Within GGA-PBEsol, Al2InP3 (P6322) (-3.6% biaxial strain in the (10-10) plane, other dimensions held) is found to have a DOS near EF (about ±0.4 eV) of 0.267 states/eV per atom, a strain energy Es of 34.82 meV atom⁻¹ and a mean in-plane stress σ∥ (positive = tensile) of -9.786 GPa. FeI4 (Cmmm) was studied in r2SCAN+rVV10 (remark: doubtful: it relaxed to a cell whose proportions differ from the given one's by over 8%), where its DOS near EF (about ±0.4 eV) equals 0.895 states/eV per atom, its frequency of the highest optical mode at Γ in the computed cell equals 173.3 cm^-1 and its highest spin magnetic moment among all atomic sites equals 3.659 μB.